First-principles data

Formula & System & Theory & Nearest Rh neighbour distance from the Zn solute [Å] & Nearest Al neighbour distance from the Zn solute [Å] & Zn solute charge from Bader analysis [e] & Zn solute Voronoi volume [Å3] \\
\hline
Rh-site Zn at the [1-10] symmetric tilt Σ3 (112) grain boundary in CsCl-type RhAl & site of lowest segregation energy, one solute atom per 0.87 nm² & r2SCAN & 2.56 & 2.63 & -0.30 & 14.2 \\